Calculated properties

Calculations on Hg2Ge2PAs3 (space group P1) with ωB97X (remark: doubtful: it includes the strain energy of another functional's geometry) yield a relative energy taking the C2 atomic ordering with 50% unlike-species pairs as zero of 1.162 meV atom⁻¹.
Calculations on monoclinic Cu2B2S3Se (space group Pc) with HSE yield a relative energy taking the C2 atomic ordering with 50% unlike-species pairs as zero of 3.255 meV atom⁻¹.
With HSE, we obtain for monoclinic Ag2B2SSe3 (space group C2) (ordered, space group C2, 33% unlike pairs) a relative energy taking the C2 atomic ordering with 50% unlike-species pairs as zero of 3.382 meV atom⁻¹.
Calculations on monoclinic Cu2B2SSe3 (space group C2) (ordered, space group C2, 42% unlike pairs) with GGA-PBEsol (remark: doubtful: it relaxed to a cell whose proportions differ from the given one's by over 8%) yield a relative energy taking the C2 atomic ordering with 50% unlike-species pairs as zero of 6.888 meV atom⁻¹ and a direction-averaged hole mass m_h (harmonic mean) of 0.407 m_e.